First-principles data

Compound	Symmetry	Case	Functional	Result
MoFe₂B₄	Immm	-	PBEsol	net magnetization 0.2 μ_B/atom
Mg3Zn2O5	Immm	-	PBE0@PBE	calculated direct band gap 5.269 eV
rhombohedral antimony triiodide	-	2D sheet, 1-layer	PET-OMat-S+D3(BJ) (machine-learned potential)	formation energy per atom -0.6 eV per atom
Co₃Ni₄Cu	P3m1	-	PBEsol	DOS near EF (about ±0.4 eV) 1.131 states/eV per atom; near-EF spin polarization -66.65 %; highest spin magnetic moment among all atomic sites 1.684 μB